DFT results

With rVV10, we obtain for a neutral Mo vacancy defect (v_Mo) (site 2 of 4) in ordered MoS1.5Se0.5 (R3m, no. 160) (36 atoms per supercell, pure elements as reference) a formation energy of 4.97 eV.